Calculated properties

Task: estimate the transition-state theory on PBEsol with r2SCAN+rVV10's prefactor result for a single Ru adatom on Cu(100) with Mg in a quarter of its top layer (remark: not checked against measurements; the adatom is metastable, as it's lower once it enters or rearranges the surface; the added element's arrangement is assumed; the prefactor is assumed, and may be tenfold off; only a scale, as the barrier is under 3 kT).
Answer: rate per path of exchange with a surface atom (250 °C) 4.1e+11 s⁻¹ and rate per path of exchange with a surface atom (400 °C) 7e+11 s⁻¹